compound, symmetry, method, density of states within about 0.4 eV of the Fermi energy [states/eV per atom]
Zr₄PtGa₃, Pmm2, optB86b-vdW, 0.718